Calculated properties

the insertion reaction SiH2I2 + SiCl2 → SiH2ISiCl2I in the gas phase was studied in ωB97X-D3(BJ), where its Hirshfeld charge on the less positive Si at the reaction site in the product equals 0.19 e and its Hirshfeld charge on the more positive Si at the reaction site in the product equals 0.20 e.
Within ωB97X-D3(BJ), the gas-phase reaction Si(CH3)3(NHSi(CH3)3) + cyclo[OSiH2OSiH2OSiH2OSiH2] → Si(CH3)3(NHSiH2OSiH2OSiH2OSiH2OSi(CH3)3) (second reactant: a molecular model of a siloxane ring of four Si; surface modeled: silica) is found to have a Hirshfeld charge on the less positive Si at the reaction site in the product of 0.44 e and a Hirshfeld charge on the more positive Si at the reaction site in the product of 0.46 e.